Computed values

[hybrid DFT (HSE06)] tetragonal Cu1 Ge2 Hf1 (No. 129), (1 0 1) slab, 10.4 Å slab (remark: doubtful: it includes the strain energy of another functional's geometry): surface energy σ = 1.73 J m⁻²